First-principles data

HSE06-D3(BJ)//r2SCAN+rVV10 with a ωB97M-V cluster correction gives the etch step (*Ge)GeF3 + Br(g) → *Ge• + GeBrF3(g) (Br• breaking the last Ge-Ge back bond; once the site has reacted with 2 F2) on Ge(110) with every top Ge atom bearing a single F (1.36 nm² surface cell) (remark: not checked against measurements; without the halogen atom's spin-orbit coupling) an initial-state adsorption energy E_ads (negative values indicate binding) of -0.16 eV.